Crystal  Space group  Case  Theory  Result
BaRhAl6  P4/mmm  -  GGA-PBEsol  DOS near EF (about ±0.2 eV) 0.373 states/eV per atom; Hill-averaged shear modulus GH 46.71 GPa; Hill-averaged Young's modulus 116.7 GPa; C11 141.7 GPa; C12 40.70 GPa; C13 48.20 GPa
TiAl2  Pmmn  -  HSE  DOS near EF (about ±0.2 eV) 0.439 states/eV per atom
MgLaCu2Zn2  P-3m1  -  rSCAN  DOS near EF (about ±0.2 eV) 0.680 states/eV per atom
TaNb5Ir2  I4/mmm  -  PBEsol+SOC  DOS near EF (about ±0.2 eV) 0.839 states/eV per atom
Ti2Ru4NiAl3  P4mm  -  LDA  DOS near EF (about ±0.2 eV) 0.470 states/eV per atom
YAu4  I4/mmm  -  WC  DOS near EF (about ±0.2 eV) 0.402 states/eV per atom
Au2In2B  Immm  -  GGA-PBEsol  DOS near EF (about ±0.2 eV) 0.299 states/eV per atom
CaNiGa2  Cmcm  on the lattice of CaZnGa2  WC  DOS near EF (about ±0.2 eV) 0.533 states/eV per atom
LuIn2Al  P4/mmm  -  r²SCAN  DOS near EF (about ±0.2 eV) 0.413 states/eV per atom; directionally averaged bare plasma frequency 6.496 eV; bare in-plane plasma frequency ωp,ab 6.656 eV; ħω_p,c 6.162 eV; ρ0λ averaged over transport directions 11.32 10⁻¹⁶ Ω m²; resistivity–mean free path product in the basal plane 10.74 10⁻¹⁶ Ω m²
ZrCo2P2  P-3m1  -  r²SCAN  DOS near EF (about ±0.2 eV) 0.814 states/eV per atom
WMoPt2  I4/mmm  -  GGA-PBEsol  DOS near EF (about ±0.2 eV) 0.764 states/eV per atom; average band velocity magnitude at EF 3.931 10⁵ m/s; Hill-averaged shear modulus GH 161.6 GPa; Hill-averaged Young's modulus 413.8 GPa; C11 432.0 GPa; C12 292.0 GPa
ZrNiCu4  F-43m  -  GGA-PBEsol  DOS near EF (about ±0.2 eV) 0.428 states/eV per atom; Hill-averaged shear modulus GH 67.46 GPa; Hill-averaged Young's modulus 178.7 GPa; C11 262.6 GPa; C12 123.6 GPa; C44 66.12 GPa